First-principles data

* Ti2Pt3Pd3 [P63/mmc], neutral Pd-on-Ti antisite (site 1 of 2), 48-atom cell: GGA-PBEsol N(E) within ~0.4 eV of EF 0.522 states/eV per atom
* Sn2AgPdLa [No. 129]: HSE N(E) within ~0.4 eV of EF 0.343 states/eV per atom
* Ti5CN4 [No. 139]: DFT-LDA N(E) within ~0.4 eV of EF 0.391 states/eV per atom
* SnPtTa4S12 [P-1]: HSE06+D3(BJ) N(E) within ~0.4 eV of EF 0.159 states/eV per atom
* Hf2Ge [No. 140], Ta-for-Hf substitution (Ta_Hf), 1 in 16: HSE03 N(E) within ~0.4 eV of EF 0.318 states/eV per atom
* Co7Ti4Ge6 [No. 229], vanadium-for-Ge substitution, 1 in 12: optPBE-vdW N(E) within ~0.4 eV of EF 0.731 states/eV per atom
* HfSnS2Te2 [P-3m1]: DFT-LDA (remark: doubtful) N(E) within ~0.4 eV of EF 0.227 states/eV per atom
* V2Ti5C3 [No. 166]: HISS N(E) within ~0.4 eV of EF 0.446 states/eV per atom